Simulation summary

[transition-state theory on optB88-vdW//r2SCAN+rVV10] amorphous WO₃, OH coverage 4.1 nm⁻² (native WOx model), reaction OH* + EtOH → OEt* + H2O (EtOH = ethanol), 1.46 nm² cell, gas at 10 Pa (remark: r2SCAN+rVV10 missed its lab check on sticking probabilities; one patch of a glass that a learned potential made): Arrhenius activation energy of the reaction from the adsorbed state (250 °C) = 1.32 eV, log10 of the rate constant of the reaction from the adsorbed state in s⁻¹ (250 °C) = 0.3, log10 of the reverse rate constant in s⁻¹ (250 °C) = 8.6, log10 of the reaction probability per collision (250 °C) = -8.9
[transition-state theory on optB88-vdW//r2SCAN+rVV10] methylated a-SiO₂ slab modeling SiOCH, bearing 2.8 Si-CH₃ groups and 1.4 OH groups per nm², reaction OH* + MeSO3H → O3SMe* + H2O (MeSO3H = methanesulfonic acid), 1.45 nm² cell, gas at 10 Pa (remark: r2SCAN+rVV10 missed its lab check on sticking probabilities; a higher saddle may lie on the way; a lower path may exist; one patch of a glass that a learned potential made; the saddle covers only part of the step; the slab may have a lower form): Arrhenius activation energy of the reaction from the adsorbed state (250 °C) = 1.00 eV, log10 of the rate constant of the reaction from the adsorbed state in s⁻¹ (250 °C) = 2.6, log10 of the reverse rate constant in s⁻¹ (250 °C) = 4.2, log10 of the reaction probability per collision (250 °C) = -5.5
[transition-state theory on rev-vdW-DF2//r2SCAN+rVV10] clean Mo(110), reaction [CHO2]* + Mo(CO)6 → [CHO2]Mo(CO)5* + CO at a full inhibitor layer of HCOOH (bound by HCOOH → CHO2* + ½ H2; 7.2 per nm²), less one molecule per cell,, 1.54 nm² cell, gas at 10 Pa (remark: not checked against measurements; with estimated vibrations): Arrhenius activation energy of the reaction from the adsorbed state (250 °C) = 1.74 eV, log10 of the rate constant of the reaction from the adsorbed state in s⁻¹ (250 °C) = -3.7, log10 of the reverse rate constant in s⁻¹ (250 °C) = -2.1, Arrhenius activation energy of desorption of the gaseous product (250 °C) = 1.66 eV, log10 of the rate constant of desorption of the gaseous product in s⁻¹ (250 °C) = 1.6, log10 of the reaction probability per collision (250 °C) = -16.1
[transition-state theory on r2SCAN+rVV10] clean Ru(0001), reaction HfCp2Me2 → C12H15Hf* + H* (by C-H scission; HfCp2Me2 = bis(cyclopentadienyl)dimethylhafnium) at a full inhibitor layer of pyridine (bound by pyridine → pyridine*; 2.5 per nm²), 1.57 nm² cell, gas at 10 Pa (remark: not checked against measurements; the inhibitors move aside, over an unknown barrier; with estimated vibrations): Arrhenius activation energy of the reaction from the adsorbed state (250 °C) = 1.39 eV, log10 of the prefactor of the reaction from the adsorbed state in s⁻¹ (250 °C) = 10.6, log10 of the rate constant of the reaction from the adsorbed state in s⁻¹ (250 °C) = -2.9, log10 of the reverse rate constant in s⁻¹ (250 °C) = -0.8, log10 of the reaction probability per collision (250 °C) = -13.9
[transition-state theory on r2SCAN+rVV10] amorphous Si₃N₄ film surface with NH₂ and NH site densities of 4.3 and 4.3 nm⁻², respectively, reaction C3H7Cl2Si* + H2 → C3H8Cl2Si + H* at a full inhibitor layer of trichloro(propyl)silane (bound by Si(nPr)Cl3 + H* → SiC3H7Cl2* + HCl; 2.6 per nm²), 1.16 nm² cell, gas at 10 Pa (remark: this method missed its lab check on layers' densities and losses; a higher saddle may lie on the way; its edge-sharing tetrahedra may be unusually reactive; one patch of a glass that a learned potential made; the slab has a lower form): Arrhenius activation energy of the reaction from the adsorbed state (250 °C) = 2.00 eV, log10 of the prefactor of the reaction from the adsorbed state in s⁻¹ (250 °C) = 10.0, log10 of the rate constant of the reaction from the adsorbed state in s⁻¹ (250 °C) = -9.2, log10 of the reverse rate constant in s⁻¹ (250 °C) = -0.5, log10 of the reaction probability per collision (250 °C) = -22.3
[transition-state theory on rev-vdW-DF2//r2SCAN+rVV10] clean Cu(111), reaction SiMe(NMe2)3 → C7H20N3Si* + H* (by C-H scission; SiMe(NMe2)3 = tris(dimethylamino)(methyl)silane), 0.88 nm² cell, gas at 10 Pa (remark: this method missed its lab check on sticking probabilities): Arrhenius activation energy of the reaction from the adsorbed state (250 °C) = 0.61 eV, log10 of the rate constant of the reaction from the adsorbed state in s⁻¹ (250 °C) = 8.8, log10 of the reverse rate constant in s⁻¹ (250 °C) = 9.4, log10 of the reaction probability per collision (250 °C) = -6.6
[transition-state theory on r2SCAN+rVV10] bare TiN(100), reaction [C4H9S]* + Hf(NMe2)4 → NMe2* + [C4H9S]Hf(NMe2)3 (Hf(NMe2)4 = tetrakis(dimethylamido)hafnium) at a full inhibitor layer of butanethiol (bound by BuSH → C4H9S* + ½ H2; 5.6 per nm²), less one molecule per cell,, 1.78 nm² cell, gas at 10 Pa (remark: not checked against measurements; from a constrained structure, not a true saddle; its electronic state is in doubt; the reference layer relaxed to a lower form; with estimated vibrations): Arrhenius activation energy of the reaction from the adsorbed state (250 °C) = 3.08 eV, log10 of the prefactor of the reaction from the adsorbed state in s⁻¹ (250 °C) = 7.8, log10 of the rate constant of the reaction from the adsorbed state in s⁻¹ (250 °C) = -21.9
[transition-state theory on rev-vdW-DF2//r2SCAN+rVV10] bare W(110), reaction MoCl5 → MoCl4* + Cl* at a full inhibitor layer of butanethiol (bound by BuSH → C4H9* + S* + ½ H2; 2.7 per nm²), less one molecule per cell,, 1.48 nm² cell, gas at 10 Pa (remark: not checked against measurements; an unconfirmed saddle; with estimated vibrations): Arrhenius activation energy of the reaction from the adsorbed state (400 °C) = 0.66 eV, log10 of the rate constant of the reaction from the adsorbed state in s⁻¹ (400 °C) = 8.3, log10 of the reverse rate constant in s⁻¹ (400 °C) = 7.0, log10 of the forward rate per site in s⁻¹, ignoring the reverse reaction (400 °C) = 4.1